Calculated properties

Within DFT-HSE06, the (11-20) surface of C40 TaSi2 (P6422) (5.6 Å film) is found to have a density of states N(E) averaged over approximately EF ± 0.2 eV of 0.354 states/eV per atom.